DFT results

r²SCAN run on Mg3SeS2 (space group Cc) finished: effective e33 along the optimum direction = 0.32 C m⁻², maximum longitudinal piezoelectric strain coefficient = 5.4 pC/N, maximum shear piezoelectric coefficient d = 9.3 pC/N, magnitude of the hydrostatic piezoelectric coefficient dh = 0.0 pC/N, maximum longitudinal piezoelectric voltage coefficient g33* = 90.0 mV m/N, maximum thickness-mode electromechanical coupling coefficient k_t² = 1.8 %
r²SCAN run on Ca1 Ge1 S2 (space group Pmc21) finished: effective e33 along the optimum direction = 1.45 C m⁻², maximum longitudinal piezoelectric strain coefficient = 23.3 pC/N, maximum shear piezoelectric coefficient d = 32.1 pC/N, magnitude of the hydrostatic piezoelectric coefficient dh = 25.4 pC/N, maximum longitudinal piezoelectric voltage coefficient g33* = 115 mV m/N, maximum thickness-mode electromechanical coupling coefficient k_t² = 11.9 %
r²SCAN run on Ag3 Cu3 P2 S8 (space group P1) finished: effective e33 along the optimum direction = 0.34 C m⁻², maximum longitudinal piezoelectric strain coefficient = 5.0 pC/N, maximum shear piezoelectric coefficient d = 8.5 pC/N, magnitude of the hydrostatic piezoelectric coefficient dh = 0.5 pC/N, maximum longitudinal piezoelectric voltage coefficient g33* = 57.2 mV m/N, maximum thickness-mode electromechanical coupling coefficient k_t² = 1.1 %
r²SCAN run on C2 Ni1 Sr1 (space group Amm2) finished: effective e33 along the optimum direction = 0.21 C m⁻², maximum longitudinal piezoelectric strain coefficient = 2.4 pC/N, maximum shear piezoelectric coefficient d = 3.8 pC/N, magnitude of the hydrostatic piezoelectric coefficient dh = 2.7 pC/N, maximum longitudinal piezoelectric voltage coefficient g33* = 14.9 mV m/N, maximum thickness-mode electromechanical coupling coefficient k_t² = 0.1 %
r2SCAN+U and HSE06 run on Cl3 K1 Ni1 (space group P63cm) finished: effective e33 along the optimum direction = 0.26 C m⁻², maximum longitudinal piezoelectric strain coefficient = 5.1 pC/N, magnitude of the hydrostatic piezoelectric coefficient dh = 3.8 pC/N, maximum longitudinal piezoelectric voltage coefficient g33* = 62.5 mV m/N, highest thickness-shear piezoelectric coupling K² = 0.5 %, maximum e31,f = 0.03 C m⁻²
r²SCAN run on LaTaN3 (space group Cm) finished: effective e33 along the optimum direction = 3.99 C m⁻², maximum longitudinal piezoelectric strain coefficient = 44.7 pC/N, maximum shear piezoelectric coefficient d = 48.7 pC/N, magnitude of the hydrostatic piezoelectric coefficient dh = 29.4 pC/N, maximum longitudinal piezoelectric voltage coefficient g33* = 111 mV m/N, maximum thickness-mode electromechanical coupling coefficient k_t² = 25.2 %
r2SCAN+rVV10 and r2SCAN run on ordered GaSb0.75As0.25 (space group I-42m) finished: effective e33 along the optimum direction = 0.27 C m⁻², maximum longitudinal piezoelectric strain coefficient = 2.9 pC/N, maximum shear piezoelectric coefficient d = 5.0 pC/N, magnitude of the hydrostatic piezoelectric coefficient dh = 0.0 pC/N, maximum longitudinal piezoelectric voltage coefficient g33* = 20.3 mV m/N, maximum thickness-mode electromechanical coupling coefficient k_t² = 0.4 %
r²SCAN run on Zn2GeSiP4 (space group I-4) finished: effective e33 along the optimum direction = 0.05 C m⁻², maximum longitudinal piezoelectric strain coefficient = 0.4 pC/N, maximum shear piezoelectric coefficient d = 1.2 pC/N, magnitude of the hydrostatic piezoelectric coefficient dh = 0.0 pC/N, maximum longitudinal piezoelectric voltage coefficient g33* = 3.5 mV m/N, maximum thickness-mode electromechanical coupling coefficient k_t² = 0.0 %
r²SCAN run on LiSr4Si4N8F (space group P4nc) finished: effective e33 along the optimum direction = 0.18 C m⁻², maximum longitudinal piezoelectric strain coefficient = 0.6 pC/N, maximum shear piezoelectric coefficient d = 0.9 pC/N, magnitude of the hydrostatic piezoelectric coefficient dh = 0.3 pC/N, maximum longitudinal piezoelectric voltage coefficient g33* = 4.8 mV m/N, maximum thickness-mode electromechanical coupling coefficient k_t² = 0.1 %
r²SCAN run on Bi1 Cu1 Mo2 O8 (space group P1) finished: effective e33 along the optimum direction = 1.40 C m⁻², maximum longitudinal piezoelectric strain coefficient = 25.4 pC/N, maximum shear piezoelectric coefficient d = 32.5 pC/N, magnitude of the hydrostatic piezoelectric coefficient dh = 11.6 pC/N, maximum longitudinal piezoelectric voltage coefficient g33* = 41.4 mV m/N, maximum e31,f = 1.64 C m⁻²
r²SCAN run on MgZrIrAl (space group F-43m) finished: effective e33 along the optimum direction = 1.48 C m⁻², maximum longitudinal piezoelectric strain coefficient = 7.2 pC/N, maximum shear piezoelectric coefficient d = 12.5 pC/N, magnitude of the hydrostatic piezoelectric coefficient dh = 0.0 pC/N, maximum longitudinal piezoelectric voltage coefficient g33* = 21.8 mV m/N, maximum thickness-mode electromechanical coupling coefficient k_t² = 2.4 %
r²SCAN run on Ca2ZnAsP (space group Cmc21) finished: effective e33 along the optimum direction = 1.05 C m⁻², maximum longitudinal piezoelectric strain coefficient = 28.3 pC/N, maximum shear piezoelectric coefficient d = 38.2 pC/N, magnitude of the hydrostatic piezoelectric coefficient dh = 8.4 pC/N, maximum longitudinal piezoelectric voltage coefficient g33* = 149 mV m/N, maximum thickness-mode electromechanical coupling coefficient k_t² = 10.4 %
r2SCAN+rVV10 and r2SCAN run on Al1 Ga1 Mg1 Se4 (space group I-4) finished: effective e33 along the optimum direction = 0.19 C m⁻², maximum longitudinal piezoelectric strain coefficient = 3.3 pC/N, maximum shear piezoelectric coefficient d = 8.3 pC/N, magnitude of the hydrostatic piezoelectric coefficient dh = 0.0 pC/N, maximum longitudinal piezoelectric voltage coefficient g33* = 45.2 mV m/N, maximum thickness-mode electromechanical coupling coefficient k_t² = 0.6 %
r²SCAN run on chalcopyrite CuInS2 finished: effective e33 along the optimum direction = 0.29 C m⁻², maximum longitudinal piezoelectric strain coefficient = 3.7 pC/N, maximum shear piezoelectric coefficient d = 8.4 pC/N, magnitude of the hydrostatic piezoelectric coefficient dh = 0.0 pC/N, maximum longitudinal piezoelectric voltage coefficient g33* = 33.9 mV m/N, maximum thickness-mode electromechanical coupling coefficient k_t² = 0.6 %
r2SCAN+U and HSE06 run on Sr3Fe3NbSi2O14 (space group P321) finished: effective e33 along the optimum direction = 0.43 C m⁻², maximum longitudinal piezoelectric strain coefficient = 7.8 pC/N, maximum shear piezoelectric coefficient d = 15.8 pC/N, magnitude of the hydrostatic piezoelectric coefficient dh = 0.0 pC/N, maximum longitudinal piezoelectric voltage coefficient g33* = 64.8 mV m/N, maximum thickness-mode electromechanical coupling coefficient k_t² = 1.2 %
r2SCAN+U and HSE06 run on Cr1 Li3 O4 (space group P212121) finished: effective e33 along the optimum direction = 0.02 C m⁻², maximum longitudinal piezoelectric strain coefficient = 0.2 pC/N, maximum shear piezoelectric coefficient d = 2.4 pC/N, magnitude of the hydrostatic piezoelectric coefficient dh = 0.0 pC/N, maximum longitudinal piezoelectric voltage coefficient g33* = 3.0 mV m/N, maximum thickness-mode electromechanical coupling coefficient k_t² = 0.0 %
r²SCAN run on RbGeIO6 (space group P312) finished: effective e33 along the optimum direction = 0.01 C m⁻², maximum longitudinal piezoelectric strain coefficient = 0.2 pC/N, maximum shear piezoelectric coefficient d = 1.5 pC/N, magnitude of the hydrostatic piezoelectric coefficient dh = 0.0 pC/N, maximum longitudinal piezoelectric voltage coefficient g33* = 2.4 mV m/N, maximum thickness-mode electromechanical coupling coefficient k_t² = 0.0 %
r2SCAN+rVV10 and PBEsol+U run on MnGa2Te3S (space group P1) finished: effective e33 along the optimum direction = 0.10 C m⁻², maximum longitudinal piezoelectric strain coefficient = 2.3 pC/N, maximum shear piezoelectric coefficient d = 4.9 pC/N, magnitude of the hydrostatic piezoelectric coefficient dh = 1.3 pC/N, maximum longitudinal piezoelectric voltage coefficient g33* = 22.9 mV m/N, maximum thickness-mode electromechanical coupling coefficient k_t² = 0.1 %
r2SCAN+U and HSE06 run on F6 In1 Mn1 Sc1 (space group P312) finished: effective e33 along the optimum direction = 0.17 C m⁻², maximum longitudinal piezoelectric strain coefficient = 6.7 pC/N, maximum shear piezoelectric coefficient d = 13.4 pC/N, magnitude of the hydrostatic piezoelectric coefficient dh = 0.0 pC/N, maximum longitudinal piezoelectric voltage coefficient g33* = 56.2 mV m/N, maximum thickness-mode electromechanical coupling coefficient k_t² = 0.3 %
r2SCAN+rVV10 and PBEsol+U run on MgMn3Te4 (space group P-4m2) finished: effective e33 along the optimum direction = 0.08 C m⁻², maximum longitudinal piezoelectric strain coefficient = 2.4 pC/N, maximum shear piezoelectric coefficient d = 5.1 pC/N, magnitude of the hydrostatic piezoelectric coefficient dh = 0.0 pC/N, maximum longitudinal piezoelectric voltage coefficient g33* = 31.8 mV m/N, maximum thickness-mode electromechanical coupling coefficient k_t² = 0.1 %
r2SCAN+U and HSE06 run on Ba3 Fe2 O9 Ti1 (space group P63mc) finished: effective e33 along the optimum direction = 1.82 C m⁻², maximum longitudinal piezoelectric strain coefficient = 6.8 pC/N, maximum shear piezoelectric coefficient d = 5.0 pC/N, magnitude of the hydrostatic piezoelectric coefficient dh = 7.1 pC/N, maximum longitudinal piezoelectric voltage coefficient g33* = 21.3 mV m/N, maximum thickness-mode electromechanical coupling coefficient k_t² = 3.9 %
r2SCAN+rVV10 and r2SCAN run on Janus SnSeS (space group P3m1) finished: effective e33 along the optimum direction = 0.16 C m⁻², maximum longitudinal piezoelectric strain coefficient = 3.6 pC/N, maximum shear piezoelectric coefficient d = 6.8 pC/N, magnitude of the hydrostatic piezoelectric coefficient dh = 2.2 pC/N, maximum longitudinal piezoelectric voltage coefficient g33* = 43.7 mV m/N, maximum thickness-mode electromechanical coupling coefficient k_t² = 0.3 %
r2SCAN and HSE06 run on La1 Mg1 O6 Ru1 Sr1 (space group Pc) finished: effective e33 along the optimum direction = 0.38 C m⁻², maximum longitudinal piezoelectric strain coefficient = 2.2 pC/N, maximum shear piezoelectric coefficient d = 3.3 pC/N, magnitude of the hydrostatic piezoelectric coefficient dh = 0.7 pC/N, maximum longitudinal piezoelectric voltage coefficient g33* = 12.3 mV m/N, maximum thickness-mode electromechanical coupling coefficient k_t² = 0.3 %
r²SCAN run on ordered Sr0.5Ca0.5CrO4 (space group I-4m2) finished: effective e33 along the optimum direction = 0.10 C m⁻², maximum longitudinal piezoelectric strain coefficient = 1.6 pC/N, maximum shear piezoelectric coefficient d = 3.9 pC/N, magnitude of the hydrostatic piezoelectric coefficient dh = 0.0 pC/N, maximum longitudinal piezoelectric voltage coefficient g33* = 22.6 mV m/N, maximum thickness-mode electromechanical coupling coefficient k_t² = 0.1 %
r2SCAN+rVV10 and r2SCAN run on ordered CuAlTe1.5S0.5 (space group C2) finished: effective e33 along the optimum direction = 0.10 C m⁻², maximum longitudinal piezoelectric strain coefficient = 1.2 pC/N, maximum shear piezoelectric coefficient d = 1.8 pC/N, magnitude of the hydrostatic piezoelectric coefficient dh = 0.9 pC/N, maximum longitudinal piezoelectric voltage coefficient g33* = 14.4 mV m/N, maximum thickness-mode electromechanical coupling coefficient k_t² = 0.1 %
r2SCAN+rVV10 and r2SCAN run on Al1 In1 Se4 Zn1 (space group I-4) finished: effective e33 along the optimum direction = 0.23 C m⁻², maximum longitudinal piezoelectric strain coefficient = 3.7 pC/N, maximum shear piezoelectric coefficient d = 8.3 pC/N, magnitude of the hydrostatic piezoelectric coefficient dh = 0.0 pC/N, maximum longitudinal piezoelectric voltage coefficient g33* = 44.8 mV m/N, maximum thickness-mode electromechanical coupling coefficient k_t² = 0.8 %
r2SCAN+rVV10 and r2SCAN run on Se1 Te2 (space group P63mc) finished: effective e33 along the optimum direction = 0.92 C m⁻², maximum longitudinal piezoelectric strain coefficient = 54.5 pC/N, maximum shear piezoelectric coefficient d = 148 pC/N, magnitude of the hydrostatic piezoelectric coefficient dh = 13.6 pC/N, maximum longitudinal piezoelectric voltage coefficient g33* = 101 mV m/N, maximum thickness-mode electromechanical coupling coefficient k_t² = 4.2 %
r²SCAN run on SnB4S7 (space group Pmn21) finished: effective e33 along the optimum direction = 0.48 C m⁻², maximum longitudinal piezoelectric strain coefficient = 3.7 pC/N, maximum shear piezoelectric coefficient d = 6.3 pC/N, magnitude of the hydrostatic piezoelectric coefficient dh = 5.6 pC/N, maximum longitudinal piezoelectric voltage coefficient g33* = 33.7 mV m/N, maximum thickness-mode electromechanical coupling coefficient k_t² = 1.7 %
r²SCAN run on O7 Pb2 Sb2 (space group Ima2) finished: effective e33 along the optimum direction = 0.39 C m⁻², maximum longitudinal piezoelectric strain coefficient = 2.0 pC/N, maximum shear piezoelectric coefficient d = 3.8 pC/N, magnitude of the hydrostatic piezoelectric coefficient dh = 2.1 pC/N, maximum longitudinal piezoelectric voltage coefficient g33* = 10.9 mV m/N, maximum thickness-mode electromechanical coupling coefficient k_t² = 0.3 %
r2SCAN and HSE06 run on La1 O6 Ru1 Sr1 Zn1 (space group Pc) finished: effective e33 along the optimum direction = 0.29 C m⁻², maximum longitudinal piezoelectric strain coefficient = 1.9 pC/N, maximum shear piezoelectric coefficient d = 3.2 pC/N, magnitude of the hydrostatic piezoelectric coefficient dh = 0.8 pC/N, maximum longitudinal piezoelectric voltage coefficient g33* = 8.8 mV m/N, maximum thickness-mode electromechanical coupling coefficient k_t² = 0.2 %
r²SCAN run on Ba2 O8 Si3 (space group P21) finished: effective e33 along the optimum direction = 0.05 C m⁻², maximum longitudinal piezoelectric strain coefficient = 0.8 pC/N, maximum shear piezoelectric coefficient d = 1.5 pC/N, magnitude of the hydrostatic piezoelectric coefficient dh = 0.5 pC/N, maximum longitudinal piezoelectric voltage coefficient g33* = 10.1 mV m/N, maximum thickness-mode electromechanical coupling coefficient k_t² = 0.0 %
r2SCAN and HSE06 run on Ba1 O6 Rh1 Sb1 (space group P312) finished: effective e33 along the optimum direction = 0.23 C m⁻², maximum longitudinal piezoelectric strain coefficient = 3.1 pC/N, maximum shear piezoelectric coefficient d = 6.6 pC/N, magnitude of the hydrostatic piezoelectric coefficient dh = 0.0 pC/N, maximum longitudinal piezoelectric voltage coefficient g33* = 23.2 mV m/N, maximum thickness-mode electromechanical coupling coefficient k_t² = 0.2 %